With HSE12s, we obtain for ordered Pd4Te0.5S0.5 (space group P-4) (biaxial ε∥ = -1.6%, (001) plane) a volume of 15.7 Å3/atom.